A loss peak (mostly the O-H stretch of OH bonded to Si) in the infrared difference spectrum (after less before, reacting groups only, field normal to the surface, 20 cm-1 line width) of the step O-H* + SiMe3(NMe2) → O-SiMe3* + HNMe2 on (2×1)-reconstructed Si(100) surface with each dimer capped by one OH and one H and all OH on the same side of the row (simulation cell of 1.2 nm²) was studied in r2SCAN+rVV10 (remark: the product may have lower forms), where its wave number (harmonic) equals 3785 cm-1. The band of the antisymmetric Si-Cl stretch of Cl bonded to Si (mixed with the skeletal bend at Si bonded to C, two Cl and O; one mode per cell) at the reacting site after the step O-H* + Si(nPr)Cl3 → O-Si(nPr)Cl2* + HCl on low-cristobalite SiO2(101) (single-silanol coverage: 4.9 nm⁻²) (simulation cell of 1.6 nm²) was studied in rev-vdW-DF2 (remark: such values missed their lab check in r2SCAN+rVV10; the product may have lower forms), where its wave number (harmonic) equals 558 cm-1.